Computed values

1. CoPtNi4Cu2 (P3m1, trigonal), superlattice, 1/1 stacking: PET-OMat-S (machine-learned potential) V/N 11.9 Å3/atom
2. Fe2SbTe (P-6m2, hexagonal): GGA-PBEsol density of states within about 0.4 eV of the Fermi energy 0.877 states/eV per atom, electron spin polarization in an energy window around EF -25.40 %, highest spin magnetic moment among all atomic sites 1.222 μB